Compound, Space group, System, Functional, Result
Pd-Cu-In compound Pd3Cu3In2, "Pmmm, orthorhombic", "Ge_In, 1 in 8", r²SCAN, DOS within ~0.4 eV of E_F 0.330 states/eV per atom
Mn-Co-Ni compound MnCo4Ni4, -, "(100) thin film, about 11 Å thick (on the ordered crystal's own axes), with Pt for the outermost Ni", r²SCAN, magnetic moment per atom 1.52 μB/atom